Computed values

crystal	space group	theory	net spin moment [μB per atom]	experiment
barium iron arsenide	I4/mmm, No. 139	r2SCAN	0.00	-
CaMn(PO4)2	C2/m	r2SCAN+U	0.00	-
Cu(BF4)F	C2/c, No. 15	r2SCAN	0.00	-
CrVF6	R-3, No. 148	r2SCAN+U	0.62	-
Gd3NbO7	P-1, No. 2	r2SCAN	0.00	-
AgRu2(P2O7)2	P-1, No. 2	r2SCAN	0.14	-
AuCr2Se4	Fd-3m, No. 227	r2SCAN	0.78	-
pyrochlore ytterbium dititanate	-	r2SCAN	0.18	-
NiCrF6	R-3	r2SCAN+U	0.00	-
CdCl2-type nickelous chloride	R-3m, No. 166	r2SCAN+U+rVV10	0.00	-
CaV(PO4)2	C2/m, No. 12	r2SCAN+U	0.00	-
α-cobalt metal	P63/mmc, No. 194	r2SCAN	1.75	saturation moment per atom 1.73 μB (bulk value)
CaRu2O6	P-31m	r2SCAN	0.00	-
Sc4V2O9	P-3c1, No. 165	r2SCAN+U	0.00	-
SrNbF6	R-3m, No. 166	r2SCAN	0.12	-
Sr2IrO5	Pnma, No. 62	r2SCAN	0.00	-
Cs3MnO3	P-1, No. 2	r2SCAN	0.00	-
Sr3LaMnCrO8	Amm2	r2SCAN+U	0.00	-
Li2CoW2O8	P-1	r2SCAN+U	0.00	-
Sr2NiTeO6	I4/m, No. 87	r2SCAN+U	0.00	-
La3MoO7	P212121, No. 19	r2SCAN+U	0.00	-
Ca2FeAlO5	Ima2	r2SCAN+U	0.00	-
NiCr2Se4	C2/m, No. 12	r2SCAN	0.00	-
Li2MnSnS4	Pc, No. 7	r2SCAN	0.00	-